Calculated properties

ordered GaP0.875As0.125 (space group Fmm2, no. 42), substitutional Ge on the P site (site 3 of 3), site fraction 1/14
functional: DFT (PBEsol)
remark: doubtful
substitution energy E_sub: 1.40 eV

MnCo3B2 (space group Fmm2), neutral Mn-on-Co antisite (next to 4 B, 7 Co and 4 Mn), 36-atom cell, from the pure elements
functional: hybrid DFT (HSE06)
remark: doubtful: it includes the strain energy of another functional's geometry
formation energy: 0.61 eV

Ca3FeN3 (space group Cmcm, no. 63)
functional: DFT (r2SCAN)
highest spin magnetic moment among all atomic sites: 2.284 μB

Y2Cu4GaAl3 (space group C222, no. 21), substitutional Zn on the Al site (4-fold site), site fraction 1/9
functional: DFT (r2SCAN)
substitution energy E_sub: 0.49 eV

Co2PdNi2 (space group I4/mmm, no. 139)
functional: DFT (PBEsol)
C13: 177.4 GPa
C33: 304.0 GPa
C44: 145.0 GPa
highest spin magnetic moment among all atomic sites: 1.787 μB
Poisson's ratio (Hill): 0.292
isotropic aggregate V_P: 6.064 km/s

Ru4Ir3RhCo2 (space group C2, no. 5)
functional: DFT (PBEsol)
net magnetization: 0.14 μB/atom

Pt5In2 (space group Cccm), (010) surface, 12.2 Å film
functional: DFT (r2SCAN)
average nearest-neighbour interatomic distance: 2.669 Å
geometric slab thickness excluding atomic radii: 11.20 Å
shortest interatomic distance: 2.624 Å

HfTaSnSe6 (space group Cm, no. 8)
functional: HSE06+D3(BJ)
mean density of states in a window of roughly ±0.4 eV centred on E_F: 0.203 states/eV per atom

Cs3Bi2Cl9 (space group P321), (10-11) surface, 10.8 Å film
functional: N12-SX
E_vac − E_VBM: 6.79 eV

RuPt2Ni2Al5 (space group P4mm, no. 99), (110) facet, 8.5 Å slab
functional: DFT (r2SCAN)
surface energy σ: 1.58 J/m2

Na5CuAs2 (space group C2/m, no. 12)
functional: DFT (PBEsol)
median energy of optical transitions: 2.979 eV

Ti2Ni-type Hf2Pt, substitutional Ti on the Hf site (14-fold site), site fraction 1/16
functional: DFT (r2SCAN)
unit-cell edge length a: 12.41 Å
average of the 2 shortest interatomic distances from the doping site: 2.593 Å
atomic volume change ΔΩ/Ω_0: -0.861 %

hexagonal YSi2, substitutional Li on the Si site, with 6.25% lithium
functional: hybrid DFT (HSE06)
mean density of states in a window of roughly ±0.4 eV centred on E_F: 0.401 states/eV per atom

Pt7Cu2 (space group P-31m, no. 162)
functional: DFT (LDA)
mean density of states in a window of roughly ±0.4 eV centred on E_F: 1.104 states/eV per atom

TaN (space group P-62m, no. 189), substitutional La on the Ta site (6-fold site), site fraction 1/18
functional: DFT (PBEsol)
mean density of states in a window of roughly ±0.4 eV centred on E_F: 0.139 states/eV per atom

Fe2PtNi (space group I4/mmm, no. 139), (100) facet, 5.5 Å slab
functional: DFT (r2SCAN)
surface energy σ: 2.42 J/m2

ordered Sc0.5Ga0.5N (space group Cm, no. 8), (010) facet, 5.1 Å slab
functional: HISS
calculated direct band gap: 3.057 eV

NbRu5NiAl5 (space group I-4m2), neutral Ru vacancy (next to 6 Al, 2 Nb and 6 Ru), 24-atom cell
functional: GAM
mean density of states in a window of roughly ±0.4 eV centred on E_F: 0.399 states/eV per atom

PdCu2 (space group I4/mmm, no. 139), (001) facet, 17.8 Å slab
functional: TM
calculated bandgap: 0.00 eV

GaAlO3 (space group R3c, no. 161)
functional: DFT (r2SCAN)
ΔH_f: -2.73 eV atom⁻¹

ScGeTaO6 (space group P42nm), (100) surface, 7.0 Å film
functional: DFT (r2SCAN)
calculated direct band gap: 3.293 eV

Cd2Hg2SSe3 (space group R3m, no. 160), substitutional Te on the Se site (next to 3 Cd and 1 Hg), site fraction 1/12
functional: DFT (PBEsol)
substitution energy E_sub: 0.43 eV

Nb2RhCo2 (space group P4/mbm, no. 127), neutral Nb antisite on the Rh site, supercell of 30 atoms
functional: TM
mean density of states in a window of roughly ±0.4 eV centred on E_F: 0.769 states/eV per atom

ordered ZrS1.5Se0.5, substitutional Cl on the S site (site 1 of 3) in a sheet, site fraction 1/18
functional: DFT (PBEsol)
remark: doubtful
substitution energy E_sub: -0.52 eV